| Formula | Space group | System | Functional | Remark | Result |
|---|---|---|---|---|---|
| beta-Ga2O3 | C2/m, no. 12 | interstitial H paired with a S substitutional on O, on O bonded to 3 Ga at 1.91 Å on average, magnetization 1 μB per cell at charge +2 and 0 μB per cell at charge +1 | HISS | one charge is never the lowest (negative U); the pair isn't bound at some charges; the host also self-traps holes; such values missed their lab check | vertical emission energy if radiative (hole capture at charge +1) 0.23 eV; vertical photoionization energy (hole release from charge +2) 2.48 eV |
| monoclinic ZrO2 | P21/c | Se on O's site, on the O site with 4 Zr neighbours at a mean 2.21 Å, net spin 0 μB at charge +4 and 1 μB at charge +3, in a metastable form at charge +3 | DFT-HSE06 | it has rearranged away from the named sites; one charge is never the lowest (negative U); the host also self-traps holes; such energies were too low in their lab check | vertical emission energy if radiative (hole capture at charge +3) 0.68 eV; vertical photoionization energy (hole release from charge +4) 4.65 eV |
| bixbyite In2O3 | Ia-3 | Ga on In's site next to a vacancy of In, on the In site with 6 O neighbours at a mean 2.19 Å and the In site with 6 O neighbours at a mean 2.19 Å, net spin 2 μB at charge +1 and 1 μB at charge 0 | DFT-r2SCAN | the same atoms are lower as another defect; such energies were too low in their lab check | vertical emission energy if radiative (electron capture at charge +1) 0.95 eV |
| antiferrodistortive TiSrO3 | - | Ir substitutional on Ti, spin state with total moment 1 μB for defect charge 0 and 0 μB for defect charge -1 | HISS | depends on the cell's size; may include a distortion of the host itself; such values missed their lab check | vertical emission energy if radiative (electron capture at charge 0) 0.81 eV; vertical photoionization energy (electron release from charge -1) 2.61 eV; vertical emission energy if radiative (hole capture at charge -1) 1.44 eV; vertical photoionization energy (hole release from charge 0) 3.25 eV |
| monoclinic HfO2 | - | interstitial H paired with a Ba substitutional on Hf, spin state with total moment 0 μB for defect charge +1 and 1 μB for defect charge 0 | HISS | a lower electronic state was found; one charge is never the lowest (negative U); such values missed their lab check | vertical emission energy if radiative (electron capture at charge +1) 0.09 eV |
| zinc-blende GaAs | F-43m, no. 216 | Ga vacancy paired with a Be substitutional on Ga, spin state with total moment 2 μB for defect charge -2 and 1 μB for defect charge -3 | DFT-r2SCAN | the pair isn't bound at some charges; such energies were too low in their lab check | vertical emission energy if radiative (electron capture at charge -2) 0.33 eV; vertical photoionization energy (electron release from charge -3) 0.51 eV; vertical emission energy if radiative (hole capture at charge -3) 0.45 eV; vertical photoionization energy (hole release from charge -2) 0.63 eV |
| theta-Al2O3 | - | Al vacancy, Al site type: 4 × O at mean 1.77 Å, spin polarization 2 μB at q = -1 and 1 μB at q = -2, metastable minimum used for q = -2 | DFT-r2SCAN | such energies were too low in their lab check | vertical emission energy if radiative (electron capture at charge -1) 3.20 eV; vertical photoionization energy (electron release from charge -2) 4.84 eV; vertical emission energy if radiative (hole capture at charge -2) 0.73 eV; vertical photoionization energy (hole release from charge -1) 2.37 eV |
| hexagonal La2O3 | - | F substitutional on O, on O bonded to 6 La at 2.73 Å on average, magnetization 0 μB per cell at charge +1 and 1 μB per cell at charge 0 | DD-r²SCAN | the host also self-traps holes; such values missed their lab check | vertical emission energy if radiative (hole capture at charge 0) 4.45 eV |